Simulation summary

| Formula | Space group | System | Functional | Remark | Result |
|---|---|---|---|---|---|
| Mo₃TiS₆Se₂ | #25 | neutral S antisite on the Se site, 24-site supercell | DFT (LDA) | - | density of states N(E) averaged over approximately E_F ± 0.4 eV 0.354 states/eV per atom |
| tantalum tungsten molybdenum nitride TaWMo₂N₄ | #164 | neutral interstitial H, vs. pure elements, 32 atoms/cell | hybrid DFT (HSE06) | doubtful: it includes the strain energy of another functional's geometry | E_form 1.5 eV |
| intermetallic Mg₂ScPd₂ | #164 | (101̄0) face, t_film = 11.7 Å | DFT (r2SCAN) | - | WF 3.8 eV |
| intermetallic TiAu₉ | #12 | neutral vacant Au site (site 1 of 5), 30-site supercell | DFT (r2SCAN) | - | density of states N(E) averaged over approximately E_F ± 0.4 eV 0.447 states/eV per atom |
| intermetallic Sc₅AuCu₄ | #123 | - | DFT (r2SCAN) | - | ΔH_f -0.4 eV/atom |
| CaMg2Cu4 | I4/mmm | (100) surface, 9.9 Å film | hybrid DFT (HSE06) | doubtful: it includes the strain energy of another functional's geometry | specific surface energy 1.1 J/m² |
| intermetallic VPd | #123 | (110) face, t_film = 9.4 Å | hybrid DFT (HSE06) | - | WF 4.2 eV |
| Nb₃TiC₂N₂ | #160 | Se substitutional on C (next to 3 Nb and 3 Ti), 1 out of 8 | r²SCAN+D3(BJ) | - | density of states N(E) averaged over approximately E_F ± 0.4 eV 0.376 states/eV per atom |
| zirconium lead telluride Zr₅Pb₃Te | #193 | Ti substitutional on Zr (8-fold site), 1 out of 20 | hybrid DFT (HSE06) | - | density of states N(E) averaged over approximately E_F ± 0.4 eV 0.359 states/eV per atom |
| scheelite-type RbO₄I | - | (001) face, t_film = 6.5 Å | HSEsol | doubtful: it includes the strain energy of another functional's geometry | specific surface energy 0.1 J/m² |
| AcSbOSe₂ | #129 | - | rVV10 | - | ΔH_f -1.7 eV/atom |
| Pd4Si | - | (101) film, about 9 Å thick, with Ag for the outermost Pd | vdW-DF2 | - | WF 4.8 eV |
| Hg₂Ag₃LiSi₂Se₈ | #1 | - | PET-MAD-S 1.6 (machine-learned potential) | - | bulk modulus B_0 44 GPa |
| alpha-UNa₂O₄ | - | Ca substitutional on Na, 1 out of 8 | DD-RSH-CAM | doubtful: the cells may be in different spin or electronic states, so their differences needn't come from the stated change | calculated max. energy gap near E_F 3.272 eV; calculated energy separation between the highest filled and lowest empty states 0.000 eV; maximum atom-resolved spin moment 0.297 μ_B |
| gallium aluminum nitride Ga₂Al₃N₅ | #119 | Sn substitutional on Al (site 1 of 2), 1 out of 15 | PET-OMat-S (machine-learned potential) | - | energy of substitution 3.7 eV |
| magnesium silver fluoride MgAgF₄ | #14 | neutral vacant Ag site, vs. pure elements, 24 atoms/cell | r²SCAN+SOC | doubtful: it includes the strain energy of another functional's geometry | E_form 3.2 eV |